Relaxed structures from a DFT study of interstitial Fe in InAl7N8 (Cm)

They can include metastable forms and reference structures, such as a clean host or a free molecule. Learned potentials proposed many of the starting structures, and made any amorphous part.

A periodic cell (Al28FeIn4N32, charge +4, net moment 4 μB), relaxed in DD-RSH-CAM with forces of up to 0.21 eV/Å left:
65
Lattice="-5.0701 6.3149 5.4776 5.0701 6.3149 -5.4776 -5.1002 6.3149 -5.4806" pbc="T T T"
Al 0.077 11.115 -8.151
N -0.734 9.459 -7.459
Al -2.498 12.639 -7.295
N -0.596 12.621 -7.293
Al -2.6 15.774 -7.347
Al -2.878 9.459 -7.07
Al -4.987 15.774 -5.561
In -5.072 6.332 -5.493
N -2.971 6.298 -5.462
Al -0.077 6.356 -5.46
N 1.869 6.429 -5.516
N 2.111 9.459 -5.497
In -5.072 12.586 -5.493
N -2.97 12.62 -5.462
Al -0.077 12.562 -5.46
N -3.098 15.774 -5.468
Al -5.173 9.459 -5.365
In 0.012 9.459 -5.446
N -3.224 9.459 -5.307
N -0.686 7.789 -4.465
Al -2.551 7.864 -4.467
Al 2.54 7.926 -4.519
Al -2.551 11.054 -4.467
N -0.686 11.129 -4.465
Al -2.512 14.183 -4.534
N -5.794 14.326 -4.464
N -5.794 17.222 -4.464
N -5.762 7.963 -4.441
N -5.762 10.955 -4.441
Fe -6.713 15.774 -3.628
N -3.132 4.699 -2.74
Al -0.025 4.739 -2.709
N 1.944 4.693 -2.732
Al -5.083 7.895 -2.715
N -3.173 7.891 -2.662
Al -0.005 7.854 -2.738
N 1.906 7.856 -2.718
Al -5.083 11.023 -2.715
N -3.173 11.027 -2.662
Al -0.005 11.065 -2.738
Al -4.993 14.118 -2.674
N -3.132 14.219 -2.74
N -0.686 6.3 -1.951
N -5.769 9.459 -1.971
N -0.686 12.618 -1.951
Al -2.47 9.459 -1.862
Al -2.461 3.144 -1.824
N -0.514 3.144 -1.789
Al -2.568 6.286 -1.848
N -0.569 9.459 -1.82
Al -7.568 12.594 -1.817
N -5.666 12.612 -1.815
Al -2.568 12.632 -1.848
N -3.201 6.174 -0.038
In -5.19 9.459 -0.019
N -2.902 9.459 0.125
Al -2.739 7.625 0.888
Al -7.582 11.05 0.944
Al -2.739 11.293 0.888
Al -2.53 4.677 0.958
N -5.662 7.753 1.005
N -5.662 11.165 1.005
N -3.126 7.91 2.745
N -3.164 4.747 2.759
Al -5.095 7.865 2.768

A periodic cell (Al28FeIn4N32, charge -2), relaxed in DD-RSH-CAM with forces of up to 0.17 eV/Å left:
65
Lattice="-5.0701 6.3149 5.4776 5.0701 6.3149 -5.4776 -5.1002 6.3149 -5.4806" pbc="T T T"
Al -0.009 11.094 -8.313
N -0.547 9.476 -7.596
Al -2.386 9.484 -7.489
Al 2.46 9.451 -7.369
Al -2.527 12.604 -7.286
Al -2.654 15.76 -7.259
N -0.612 12.585 -7.243
Fe -4.246 9.066 -6.336
N -2.528 9.457 -5.551
In -0.146 9.431 -5.534
In -5.098 12.457 -5.462
N -2.987 12.57 -5.451
N 2.124 9.451 -5.443
Al -0.051 12.62 -5.426
N -3.172 15.743 -5.42
Al -2.515 7.858 -4.576
N -5.726 14.269 -4.553
N -5.7 17.37 -4.582
Al -2.478 11.004 -4.535
Al -2.553 14.158 -4.515
N -0.574 7.723 -4.413
Al 2.25 7.773 -4.419
N -0.558 11.148 -4.443
N -6.056 11.067 -4.272
N -6.149 7.845 -4.163
N 1.946 4.762 -2.772
N -3.253 10.978 -2.759
Al -5.092 14.169 -2.81
N -3.206 4.732 -2.74
Al -0.037 4.707 -2.726
Al -5.168 7.881 -2.66
N -3.222 7.88 -2.742
Al -5.167 11.014 -2.679
Al -0.083 11.031 -2.66
N -3.224 14.165 -2.74
Al -0.087 7.835 -2.642
N 1.772 7.845 -2.575
N -0.776 3.164 -1.991
N -0.854 12.528 -1.989
N -0.752 6.255 -1.924
Al -2.552 9.444 -1.852
N -5.822 9.459 -1.873
Al -2.631 6.288 -1.841
N -0.652 9.434 -1.81
Al -7.597 12.626 -1.807
N -5.673 12.638 -1.813
Al -2.676 12.576 -1.843
In 0.074 0.373 -0.092
N -3.207 6.336 -0.008
N -2.948 9.467 -0.01
Al -0.028 9.495 0.029
N -7.922 12.546 0.024
Al -5.178 12.573 0.037
N -3.26 12.576 -0.011
In -5.05 9.424 0.068
Al -0.845 3.109 0.35
Al -2.498 7.874 0.901
Al -2.477 11.086 0.881
Al -2.774 4.808 1.04
N -5.75 7.739 1.029
Al -7.605 11.009 0.955
N -5.729 11.111 1.019
N -3.088 7.856 2.692
Al -5.139 7.813 2.84
N -3.267 4.731 2.866

A periodic cell (Al28FeIn4N32, charge -2, net moment 2 μB), relaxed in DD-RSH-CAM with forces of up to 0.15 eV/Å left:
65
Lattice="-5.0701 6.3149 5.4776 5.0701 6.3149 -5.4776 -5.1002 6.3149 -5.4806" pbc="T T T"
N -1.206 13.994 -9.511
Al -0.005 11.072 -8.325
N -0.55 9.447 -7.619
Al -2.387 9.484 -7.503
Al 2.506 9.448 -7.393
Al -2.502 12.613 -7.3
N -0.58 12.541 -7.225
Al -2.655 15.76 -7.243
Fe -4.379 9.394 -6.249
N -2.525 9.485 -5.57
In -0.132 9.456 -5.565
In -5.045 6.724 -5.522
N -2.909 12.614 -5.457
Al -5.118 15.771 -5.455
N 2.143 9.418 -5.43
Al -0.048 12.612 -5.427
N -3.164 15.765 -5.414
Al -2.508 7.883 -4.579
Al -2.441 11.05 -4.553
N -5.688 14.181 -4.597
N -5.673 17.351 -4.605
Al -2.537 14.179 -4.529
Al 2.123 7.695 -4.374
N -0.532 7.754 -4.438
N -0.525 11.146 -4.418
N -6.088 10.99 -4.202
N 1.987 4.773 -2.82
N -3.234 7.896 -2.755
N -3.229 10.998 -2.768
Al -5.075 14.143 -2.847
N -3.21 4.726 -2.74
Al -0.018 4.761 -2.732
Al -5.15 11.008 -2.652
N -3.207 14.169 -2.747
Al -5.168 7.838 -2.615
Al -0.123 7.863 -2.627
Al -0.074 11.05 -2.629
N 1.721 7.857 -2.528
N -0.75 3.158 -2.166
N -0.807 6.298 -1.97
N -0.799 12.595 -1.962
Al -2.649 6.291 -1.85
N -5.808 9.438 -1.86
Al -2.557 9.454 -1.849
N -0.668 9.462 -1.806
Al -7.588 12.622 -1.815
N -5.676 12.636 -1.824
Al -2.646 12.6 -1.85
In 0.05 5.956 -0.059
N -3.203 6.322 -0.004
N -2.933 9.45 -0.009
N -3.268 12.548 -0.041
N -7.947 12.592 0.012
Al -5.179 12.585 0.006
In -5.036 9.451 0.089
Al -1.037 2.969 0.588
Al -2.462 7.847 0.887
Al -2.445 11.078 0.86
N -5.73 7.741 1
Al -7.608 11.036 0.951
N -5.734 11.153 0.994
Al -2.795 4.815 1.056
N -3.103 7.857 2.69
Al -5.115 7.834 2.76
N -3.269 4.737 2.887

A periodic cell (Al28FeIn4N32, charge -1, net moment 3 μB), relaxed in DD-RSH-CAM with forces of up to 0.17 eV/Å left:
65
Lattice="-5.0701 6.3149 5.4776 5.0701 6.3149 -5.4776 -5.1002 6.3149 -5.4806" pbc="T T T"
N -1.202 14.019 -9.556
Al -0.002 11.084 -8.302
N -0.526 9.463 -7.583
Al -2.358 9.506 -7.485
Al 2.479 9.461 -7.394
Al -2.518 12.61 -7.286
Al -2.652 15.756 -7.262
N -0.595 12.56 -7.218
Fe -4.302 9.167 -6.255
N -2.508 9.515 -5.55
In -5.04 6.651 -5.497
In -0.134 9.456 -5.525
In -5.104 12.481 -5.474
N -2.993 12.573 -5.452
N 2.134 9.424 -5.445
Al -0.021 12.618 -5.424
N -3.178 15.757 -5.427
Al -2.535 7.88 -4.574
N -5.702 17.356 -4.571
Al -2.42 11.053 -4.52
Al -2.557 14.17 -4.54
N -5.732 14.268 -4.542
N -0.565 7.733 -4.429
Al 2.127 7.697 -4.373
N -0.525 11.168 -4.416
N -5.967 10.955 -4.349
Al -0.034 4.74 -2.771
N 1.944 4.762 -2.771
N -3.221 10.997 -2.764
Al -5.065 14.168 -2.813
N -3.2 4.738 -2.748
N -3.221 7.888 -2.736
Al -5.14 10.999 -2.705
N -3.191 14.17 -2.747
Al -5.174 7.851 -2.646
Al -0.119 7.853 -2.633
Al -0.05 11.054 -2.642
N 1.724 7.846 -2.531
N -0.734 3.176 -2.032
N -0.756 6.256 -1.934
N -5.816 9.451 -1.9
N -5.675 12.629 -1.863
N -0.795 12.582 -1.949
Al -2.628 6.293 -1.844
Al -2.549 9.457 -1.846
N -0.652 9.462 -1.803
Al -7.587 12.623 -1.824
Al -2.649 12.588 -1.835
N -3.173 6.333 0.009
In -5.054 9.442 0.041
N -2.952 9.467 -0.008
Al -0.029 9.493 0.032
N -3.287 12.546 -0.029
N -7.926 12.571 -0.004
Al -5.206 12.574 -0.005
Al -1.037 2.931 0.445
Al -2.505 7.89 0.913
Al -7.61 11.023 0.937
Al -2.482 11.078 0.883
Al -2.726 4.807 1.027
N -5.753 7.746 0.993
N -5.742 11.126 0.989
N -3.127 7.884 2.721
N -3.227 4.735 2.841
Al -5.145 7.817 2.755

A periodic cell (Al28FeIn4N32, charge +3, net moment 5 μB), relaxed in HSE06 with forces of up to 0.12 eV/Å left:
65
Lattice="-5.0701 6.3149 5.4776 5.0701 6.3149 -5.4776 -5.1002 6.3149 -5.4806" pbc="T T T"
Al 0.073 11.118 -8.165
N -0.736 9.458 -7.446
Al -2.504 12.633 -7.315
N -0.598 12.623 -7.304
Al -2.595 15.773 -7.345
Al -2.847 9.458 -7.108
Al -4.998 15.773 -5.577
Al -0.082 6.335 -5.463
N 1.87 6.409 -5.523
In 0.017 9.458 -5.455
N 2.113 9.458 -5.501
In -5.064 12.58 -5.509
N -2.972 12.61 -5.479
Al -0.082 12.581 -5.463
N -3.119 15.773 -5.477
Al -5.174 9.458 -5.392
N -3.224 9.458 -5.338
Al -2.508 14.189 -4.554
N -0.684 7.788 -4.479
Al -2.553 7.869 -4.481
Al 2.538 7.911 -4.528
N -5.762 7.963 -4.455
N -5.762 10.953 -4.455
Al -2.553 11.047 -4.481
N -0.684 11.129 -4.478
N -5.771 14.307 -4.477
N -5.771 17.239 -4.477
Fe -6.666 15.773 -3.648
N -3.138 4.697 -2.748
Al -0.027 4.737 -2.737
N 1.936 4.702 -2.749
Al -5.09 7.904 -2.72
N -3.176 7.894 -2.678
Al -0.006 7.856 -2.746
N 1.903 7.856 -2.73
Al -5.09 11.012 -2.72
N -3.176 11.022 -2.678
Al -0.006 11.06 -2.746
Al -4.997 14.114 -2.687
N -3.138 14.22 -2.748
N -0.691 6.3 -1.962
N -5.783 9.458 -1.966
N -0.691 12.617 -1.962
Al -2.574 6.288 -1.86
Al -2.574 12.628 -1.86
Al -2.466 3.143 -1.837
N -0.528 3.143 -1.805
Al -2.477 9.458 -1.824
N -0.566 9.458 -1.841
Al -7.574 12.599 -1.837
N -5.668 12.608 -1.826
N -3.2 6.192 -0.045
In -5.087 9.458 -0.027
N -8.042 12.621 -0.002
In -10.134 12.652 -0.031
N -2.934 9.458 0.078
Al -2.72 7.686 0.838
Al -2.72 11.23 0.838
Al -2.532 4.691 0.95
Al -7.578 11.043 0.923
N -5.694 7.764 0.991
N -5.694 11.153 0.991
N -3.167 4.746 2.748
Al -5.097 7.864 2.741
N -3.134 7.9 2.729

A periodic cell (Al28FeIn4N32, charge +2, net moment 4 μB), relaxed in HSE06 with forces of up to 0.12 eV/Å left:
65
Lattice="-5.0701 6.3149 5.4776 5.0701 6.3149 -5.4776 -5.1002 6.3149 -5.4806" pbc="T T T"
Al 0.044 11.094 -8.191
N -0.722 9.458 -7.434
Al -2.504 12.629 -7.318
N -0.595 12.621 -7.305
Al -2.603 15.773 -7.33
Al -2.797 9.458 -7.112
Al -0.078 6.332 -5.462
N 1.874 6.411 -5.522
In 0.021 9.458 -5.465
N 2.118 9.458 -5.502
In -5.055 12.583 -5.51
N -2.961 12.607 -5.481
Al -0.078 12.584 -5.462
Al -5.047 15.773 -5.519
N -3.136 15.773 -5.475
Al -5.169 9.458 -5.405
N -3.218 9.458 -5.345
Al -2.516 14.195 -4.556
N -0.677 7.789 -4.472
Al -2.547 7.869 -4.483
Al 2.541 7.916 -4.528
N -5.758 7.97 -4.459
N -5.758 10.946 -4.459
Al -2.547 11.048 -4.483
N -0.677 11.128 -4.472
N -5.757 14.28 -4.493
N -5.757 17.266 -4.493
Fe -6.803 15.773 -3.606
N -3.15 4.696 -2.751
N -3.15 14.22 -2.751
Al -0.019 4.743 -2.741
N 1.923 4.73 -2.745
Al -5.093 7.903 -2.72
N -3.177 7.894 -2.682
Al -0.008 7.862 -2.736
N 1.904 7.861 -2.728
Al -5.093 11.013 -2.72
N -3.177 11.023 -2.683
Al -0.008 11.055 -2.735
Al -5.026 14.137 -2.714
N -0.699 6.299 -1.964
N -5.786 9.458 -1.959
N -0.699 12.617 -1.964
Al -2.582 6.281 -1.864
Al -2.582 12.636 -1.864
Al -2.472 3.143 -1.845
N -0.536 3.144 -1.814
Al -2.48 9.459 -1.815
N -0.568 9.458 -1.829
Al -7.574 12.602 -1.841
N -5.664 12.61 -1.827
N -3.196 6.19 -0.044
In -5.065 9.458 -0.019
In -10.125 12.648 -0.032
N -8.031 12.625 -0.004
N -2.929 9.458 0.069
Al -2.639 7.665 0.839
Al -2.64 11.251 0.838
Al -7.587 11.037 0.922
Al -2.529 4.686 0.95
N -5.703 7.766 0.989
N -5.704 11.151 0.989
N -3.166 4.741 2.75
Al -5.089 7.859 2.737
N -3.147 7.872 2.732

A periodic cell (Al28FeIn4N32, charge -1, net moment 1 μB), relaxed in HSE06 with forces of up to 0.16 eV/Å left:
65
Lattice="-5.0701 6.3149 5.4776 5.0701 6.3149 -5.4776 -5.1002 6.3149 -5.4806" pbc="T T T"
Al -0.022 11.072 -8.301
N -0.555 9.444 -7.573
Al -2.394 9.445 -7.516
Al 2.439 9.443 -7.393
Al -2.518 12.586 -7.291
N -0.606 12.579 -7.262
Al -2.646 15.758 -7.255
Fe -4.319 9.445 -6.311
N -2.928 6.289 -5.454
In -5.051 6.576 -5.526
N -2.649 9.444 -5.526
In -0.111 9.445 -5.538
In -5.05 12.312 -5.526
N -2.927 12.6 -5.454
Al -5.118 15.759 -5.457
N 2.118 9.444 -5.444
Al -0.072 12.632 -5.433
N -3.169 15.759 -5.425
N -5.692 14.193 -4.582
N -5.691 17.324 -4.582
Al -2.473 7.854 -4.535
Al -2.472 11.035 -4.535
Al -2.551 14.178 -4.526
N -0.558 7.747 -4.436
Al 2.256 7.733 -4.414
N -0.558 11.141 -4.435
N -6.091 7.846 -4.219
N -6.09 11.04 -4.22
N 1.984 4.747 -2.811
N -3.232 7.894 -2.758
N -3.233 10.995 -2.759
Al -5.092 14.131 -2.824
N -3.219 4.724 -2.743
Al -0.021 4.742 -2.672
Al -5.159 7.875 -2.654
Al -5.159 11.012 -2.654
N -3.219 14.163 -2.744
N 1.796 7.839 -2.589
Al -0.078 7.85 -2.643
Al -0.078 11.038 -2.642
N -0.776 3.129 -1.95
N -0.794 6.301 -1.955
N -0.795 12.586 -1.954
N -5.813 9.444 -1.87
Al -2.548 9.445 -1.853
Al -2.652 6.293 -1.847
N -0.648 9.444 -1.812
Al -7.589 12.616 -1.814
N -5.677 12.624 -1.786
Al -2.652 12.595 -1.845
N -3.227 6.326 -0.017
N -2.944 9.444 -0.016
Al -5.145 12.57 0.043
N -3.229 12.562 -0.016
In -5.047 9.444 0.075
Al -1.026 3.127 0.361
Al -2.467 7.839 0.87
Al -2.466 11.05 0.868
N -5.742 7.76 1.04
Al -7.621 11.026 0.952
N -5.742 11.128 1.041
Al -2.813 4.84 1.064
N -3.086 7.827 2.668
Al -5.092 7.83 2.805
N -3.274 4.733 2.888

A periodic cell (Al28FeIn4N32, charge +3, net moment 1 μB), relaxed in DD-RSH-CAM:
65
Lattice="-5.0701 6.3149 5.4776 5.0701 6.3149 -5.4776 -5.1002 6.3149 -5.4806" pbc="T T T"
Al 0.038 11.084 -8.179
N -0.779 9.458 -7.497
Al -2.489 12.631 -7.314
N -0.591 12.617 -7.304
Al -2.595 15.773 -7.336
Al -2.767 9.458 -7.069
Al -0.074 6.336 -5.465
N 1.879 6.415 -5.527
In 0.001 9.458 -5.484
N 2.102 9.458 -5.509
In -5.081 12.609 -5.491
N -2.982 12.612 -5.479
Al -0.074 12.581 -5.465
Al -5.028 15.773 -5.537
N -3.13 15.773 -5.476
Al -5.166 9.458 -5.395
N -3.218 9.458 -5.328
Al -2.509 14.193 -4.553
N -0.683 7.787 -4.482
Al -2.552 7.863 -4.472
Al 2.54 7.919 -4.532
N -5.758 7.963 -4.455
N -5.758 10.954 -4.455
Al -2.552 11.053 -4.472
N -0.683 11.129 -4.482
N -5.817 14.363 -4.448
N -5.817 17.183 -4.448
N -3.157 4.695 -2.755
N 1.986 4.663 -2.773
N -3.157 14.222 -2.754
Al -0.011 4.726 -2.74
Al -5.087 7.902 -2.717
N -3.169 7.891 -2.668
Al -0.001 7.857 -2.746
N 1.909 7.852 -2.733
Al -5.087 11.014 -2.717
N -3.169 11.025 -2.668
Al -0.001 11.059 -2.746
Al -5.032 14.148 -2.701
N -0.678 6.292 -1.963
N -5.775 9.458 -1.959
N -0.678 12.624 -1.963
Al -2.573 6.271 -1.869
Al -2.573 12.645 -1.869
Al -2.472 3.143 -1.847
N -0.531 3.143 -1.808
Al -2.458 9.458 -1.823
N -0.554 9.458 -1.834
Al -7.559 12.6 -1.837
N -5.661 12.614 -1.827
N -3.191 6.186 -0.049
In -5.074 9.458 -0.016
In -10.151 12.622 -0.013
N -8.052 12.619 -0.001
N -2.902 9.458 0.102
Al -2.666 7.665 0.814
Al -2.666 11.252 0.814
Al -2.53 4.683 0.946
Al -7.579 11.038 0.924
N -5.69 7.76 0.994
N -5.69 11.157 0.994
Fe -1.783 9.458 1.835
N -3.161 4.75 2.745
Al -5.081 7.876 2.738
N -3.084 7.939 2.705

A periodic cell (Al28FeIn4N32, charge +3, net moment 5 μB), relaxed in DD-RSH-CAM with forces of up to 0.12 eV/Å left:
65
Lattice="-5.0701 6.3149 5.4776 5.0701 6.3149 -5.4776 -5.1002 6.3149 -5.4806" pbc="T T T"
Al 0.069 11.111 -8.168
N -0.75 9.458 -7.449
Al -2.501 12.627 -7.318
N -0.596 12.619 -7.306
Al -2.592 15.773 -7.345
Al -2.839 9.458 -7.082
Al -5 15.773 -5.566
Al -0.087 6.34 -5.465
N 1.868 6.417 -5.529
In 0.011 9.458 -5.465
N 2.113 9.458 -5.504
In -5.068 12.59 -5.501
N -2.969 12.606 -5.48
Al -0.087 12.576 -5.465
N -3.12 15.773 -5.478
Al -5.178 9.458 -5.386
N -3.227 9.458 -5.327
Al -2.503 14.187 -4.557
N -0.684 7.788 -4.475
Al -2.551 7.868 -4.472
Al 2.539 7.916 -4.53
N -5.763 7.963 -4.454
N -5.763 10.953 -4.454
Al -2.551 11.049 -4.472
N -0.684 11.129 -4.475
N -5.784 14.315 -4.471
N -5.784 17.231 -4.471
Fe -6.727 15.773 -3.645
N -3.142 4.695 -2.753
N 1.95 4.686 -2.76
N -3.142 14.221 -2.753
Al -0.018 4.735 -2.739
Al -5.09 7.904 -2.719
N -3.174 7.89 -2.671
Al -0.005 7.856 -2.744
N 1.905 7.854 -2.731
Al -5.09 11.012 -2.719
N -3.174 11.026 -2.671
Al -0.006 11.061 -2.744
Al -5.001 14.121 -2.69
N -0.686 6.296 -1.963
N -5.781 9.458 -1.968
N -0.686 12.621 -1.963
Al -2.569 6.279 -1.866
Al -2.569 12.637 -1.866
Al -2.462 3.143 -1.84
N -0.525 3.143 -1.805
Al -2.473 9.458 -1.818
N -0.562 9.458 -1.834
Al -7.571 12.604 -1.84
N -5.666 12.612 -1.829
N -3.202 6.184 -0.051
In -5.088 9.458 -0.025
In -10.138 12.641 -0.024
N -8.039 12.626 -0.003
N -2.929 9.458 0.086
Al -2.713 7.669 0.821
Al -2.714 11.248 0.821
Al -2.531 4.686 0.948
Al -7.574 11.045 0.921
N -5.69 7.759 0.991
N -5.69 11.158 0.991
N -3.165 4.748 2.747
Al -5.088 7.867 2.738
N -3.12 7.916 2.718

A periodic cell (Al28FeIn4N32, charge +2), relaxed in DD-RSH-CAM with forces of up to 0.13 eV/Å left:
65
Lattice="-5.0701 6.3149 5.4776 5.0701 6.3149 -5.4776 -5.1002 6.3149 -5.4806" pbc="T T T"
Al 0.017 11.058 -8.191
N -0.753 9.458 -7.453
Al -2.496 12.616 -7.32
N -0.592 12.613 -7.306
Al -2.602 15.773 -7.331
Al -2.717 9.459 -7.079
Al -0.069 6.33 -5.462
N 1.884 6.405 -5.52
In 0.008 9.458 -5.478
N 2.111 9.459 -5.502
In -5.076 12.613 -5.49
N -2.974 12.611 -5.481
Al -0.069 12.586 -5.463
Al -5.053 15.773 -5.508
N -3.136 15.773 -5.475
Al -5.158 9.458 -5.407
N -3.21 9.458 -5.336
Al -2.516 14.195 -4.55
N -0.678 7.784 -4.476
Al -2.548 7.862 -4.479
Al 2.543 7.915 -4.53
N -5.755 7.969 -4.46
N -5.755 10.948 -4.461
Al -2.548 11.054 -4.479
N -0.677 11.133 -4.476
N -5.792 14.334 -4.467
N -5.792 17.213 -4.467
N 1.968 4.679 -2.763
N -3.162 4.694 -2.75
Al 0 4.73 -2.739
Al -5.092 7.899 -2.72
N -3.173 7.892 -2.678
Al -0.004 7.858 -2.739
N 1.908 7.852 -2.729
Al -5.093 11.018 -2.72
N -3.174 11.025 -2.679
Al -0.005 11.058 -2.739
Al -5.053 14.173 -2.714
N -3.162 14.221 -2.75
N -0.685 6.292 -1.963
N -5.783 9.458 -1.963
N -0.684 12.625 -1.963
Al -2.581 6.273 -1.868
Al -2.579 12.643 -1.868
Al -2.475 3.143 -1.847
N -0.54 3.144 -1.813
Al -2.469 9.459 -1.815
N -0.56 9.458 -1.829
Al -7.565 12.615 -1.843
N -5.662 12.618 -1.828
N -3.186 6.196 -0.042
In -5.068 9.458 -0.018
In -10.146 12.618 -0.012
N -8.044 12.62 -0.005
N -2.926 9.458 0.065
Al -2.625 7.683 0.817
Al -2.625 11.233 0.816
Al -2.527 4.687 0.949
Al -7.586 11.037 0.928
N -5.7 7.763 0.995
N -5.7 11.153 0.995
Fe -1.832 9.458 1.841
N -3.162 4.749 2.749
Al -5.071 7.872 2.738
N -3.103 7.923 2.715

A periodic cell (Al28FeIn4N32, charge +2, net moment 4 μB), relaxed in DD-RSH-CAM with forces of up to 0.15 eV/Å left:
65
Lattice="-5.0701 6.3149 5.4776 5.0701 6.3149 -5.4776 -5.1002 6.3149 -5.4806" pbc="T T T"
Al 0.046 11.091 -8.188
N -0.729 9.458 -7.432
Al -2.5 12.629 -7.32
N -0.593 12.619 -7.307
Al -2.601 15.773 -7.329
Al -2.779 9.458 -7.09
Al -0.082 6.331 -5.463
N 1.872 6.413 -5.524
In 0.019 9.458 -5.468
N 2.121 9.458 -5.5
In -5.057 12.589 -5.507
N -2.958 12.605 -5.484
Al -0.082 12.585 -5.462
Al -5.046 15.773 -5.523
N -3.134 15.773 -5.473
Al -5.169 9.458 -5.4
N -3.217 9.458 -5.336
Al -2.514 14.191 -4.555
N -0.677 7.786 -4.473
Al -2.544 7.865 -4.478
Al 2.544 7.917 -4.528
N -5.758 7.971 -4.46
N -5.758 10.946 -4.459
Al -2.544 11.052 -4.478
N -0.677 11.13 -4.473
N -5.761 14.287 -4.487
N -5.761 17.259 -4.488
N -3.15 4.696 -2.752
N -3.149 14.222 -2.751
Al -0.017 4.743 -2.738
N 1.927 4.724 -2.744
Al -5.096 7.904 -2.721
N -3.179 7.889 -2.682
Al -0.009 7.861 -2.738
N 1.905 7.862 -2.729
Al -5.095 11.013 -2.721
N -3.178 11.026 -2.681
Al -0.008 11.056 -2.739
Al -5.024 14.14 -2.711
N -0.696 6.301 -1.965
N -5.785 9.458 -1.965
N -0.697 12.616 -1.965
Al -2.579 6.277 -1.866
Al -2.58 12.64 -1.867
Al -2.47 3.144 -1.843
N -0.537 3.143 -1.813
Al -2.481 9.457 -1.82
N -0.57 9.459 -1.831
Al -7.571 12.603 -1.842
N -5.664 12.612 -1.829
N -3.198 6.188 -0.046
In -5.069 9.458 -0.021
In -10.127 12.642 -0.029
N -8.028 12.626 -0.005
N -2.933 9.459 0.059
Al -2.639 7.656 0.829
Al -2.639 11.261 0.829
Al -2.526 4.684 0.949
Al -7.584 11.039 0.922
N -5.702 7.763 0.993
N -5.702 11.153 0.993
Fe -1.744 9.458 1.867
N -3.165 4.74 2.749
Al -5.087 7.858 2.739
N -3.143 7.877 2.733

A periodic cell (Al28FeIn4N32, charge -1, net moment 1 μB), relaxed in DD-RSH-CAM with forces of up to 0.14 eV/Å left:
65
Lattice="-5.0701 6.3149 5.4776 5.0701 6.3149 -5.4776 -5.1002 6.3149 -5.4806" pbc="T T T"
Al -0.002 11.069 -8.305
N -0.519 9.445 -7.583
Al -2.345 9.448 -7.481
Al 2.472 9.443 -7.395
Al -2.527 12.584 -7.279
N -0.611 12.562 -7.267
Al -2.65 15.759 -7.249
N -2.944 6.301 -5.451
N -2.563 9.448 -5.541
In -0.113 9.442 -5.532
N -2.943 12.589 -5.452
Al -0.066 12.611 -5.452
N 2.159 9.441 -5.439
N -3.179 15.76 -5.418
N -5.708 14.194 -4.567
N -5.709 17.324 -4.569
Al -2.47 7.869 -4.536
Al -2.466 11.024 -4.537
Al -2.561 14.167 -4.538
N -0.553 7.741 -4.429
Al 2.258 7.735 -4.409
N -0.544 11.147 -4.429
N -6.108 7.827 -4.183
N -6.105 11.057 -4.185
N 1.944 4.718 -2.759
Al -0.063 4.757 -2.754
Al -5.071 14.134 -2.826
N -3.205 4.73 -2.742
N -3.229 7.895 -2.746
N -3.229 10.996 -2.748
N -3.202 14.157 -2.745
Al -0.079 7.85 -2.642
N 1.791 7.838 -2.583
Al -5.159 7.87 -2.641
Al -5.157 11.018 -2.641
Al -0.076 11.037 -2.64
N -0.758 3.128 -2.112
N -0.787 6.294 -1.959
N -0.785 12.594 -1.959
N -5.816 9.445 -1.872
Al -2.642 6.298 -1.842
Al -2.547 9.444 -1.843
N -0.649 9.444 -1.804
Al -7.596 12.619 -1.8
N -5.679 12.641 -1.788
Al -2.641 12.59 -1.839
Fe 0.768 3.123 -0.881
In 0.03 0.268 -0.035
In 0.03 5.991 -0.035
N -3.223 6.334 -0.005
N -2.95 9.444 -0.004
Al -0.033 9.443 0.035
Al -5.139 12.59 0.029
N -3.225 12.555 -0.003
In -5.056 9.445 0.068
Al -0.97 3.126 0.436
Al -2.482 7.85 0.9
Al -7.631 11.039 0.943
Al -2.484 11.039 0.897
N -5.757 7.737 0.978
N -5.757 11.15 0.982
Al -2.814 4.836 1.068
Al -5.139 7.813 2.717
N -3.125 7.858 2.721
N -3.277 4.736 2.895

A periodic cell (Al28FeIn4N32, charge +2, net moment 4 μB), relaxed in DD-RSH-CAM with forces of up to 0.15 eV/Å left:
65
Lattice="-5.0701 6.3149 5.4776 5.0701 6.3149 -5.4776 -5.1002 6.3149 -5.4806" pbc="T T T"
Al -0.021 11.04 -8.2
N -0.712 9.486 -7.44
Al -2.598 9.486 -7.33
Al -2.5 12.63 -7.315
N -0.592 12.638 -7.306
Al -2.787 15.802 -7.103
N -2.961 6.317 -5.478
Al -0.082 6.295 -5.461
Al -5.051 9.487 -5.515
N -3.138 9.487 -5.476
In -0.001 9.486 -5.492
In -5.057 12.675 -5.507
N -2.961 12.656 -5.479
Al -0.081 12.677 -5.461
N 2.135 9.486 -5.418
Al -5.17 15.801 -5.401
N -3.218 15.801 -5.346
Al 2.427 7.686 -4.65
Al -2.516 7.907 -4.557
Al -2.517 11.067 -4.556
N -0.635 7.79 -4.49
N -5.762 7.991 -4.491
N -5.762 10.982 -4.49
N -0.636 11.182 -4.49
Al -2.544 14.213 -4.48
N -5.758 14.315 -4.458
N -5.758 17.287 -4.458
N -3.152 7.933 -2.752
N -3.152 11.039 -2.752
N -3.174 4.741 -2.682
Al -0.007 4.773 -2.733
N 1.907 4.769 -2.729
Al -5.027 7.854 -2.712
Al -0.017 7.893 -2.746
N 1.928 7.9 -2.747
Al -5.027 11.119 -2.711
Al -0.016 11.08 -2.746
Al -5.091 14.248 -2.723
N -3.174 14.233 -2.681
N -0.695 6.337 -1.967
N -0.695 12.635 -1.966
Al -2.578 6.354 -1.865
N -5.793 9.486 -1.948
Al -2.578 12.619 -1.866
Al -2.475 3.172 -1.82
N -0.563 3.171 -1.829
Al -2.474 9.486 -1.843
N -0.541 9.486 -1.812
Al -7.571 12.658 -1.837
N -5.662 12.65 -1.829
N -3.197 6.444 -0.046
In -5.052 9.487 0.015
N -2.954 9.487 -0.023
N -3.197 12.529 -0.047
In -10.127 12.612 -0.03
Al -2.643 4.972 0.827
Al -2.527 7.948 0.948
Al -2.527 11.026 0.949
N -5.746 7.814 1.011
Al -7.614 11.074 0.997
N -5.746 11.158 1.011
Fe -1.735 3.172 1.87
N -3.142 4.758 2.73
Al -5.077 7.885 2.745
N -3.163 7.889 2.749
